Computed values

PBEsol gives ZnAs (space group Pbca) (at 12 GPa) (remark: without LO-TO splitting) a highest zone-center phonon of 298 cm-1. LDA gives Zr3S2Se4 (space group P-3m1, no. 164) (-1% (0001) biaxial strain) an energy relative to the unstrained cell of 1.815 meV/atom and a mean in-plane stress, positive in tension of -1.167 GPa. SCAN+rVV10 gives AlNbO4 (space group I-4m2, no. 119) (initial space group Imm2) a formation energy of -3.13 eV/atom. r2SCAN predicts that Ti2NbMoAl4 (space group Pmmm, no. 47) has a density of 5.132 g/cm³, a mean distance to the nearest neighbour of 2.743 Å, a lattice constant a of 3.678 Å, a lattice constant b of 4.071 Å, a lattice constant c of 8.484 Å and a mean distance from the Mo site to its 12 nearest neighbours of 2.796 Å.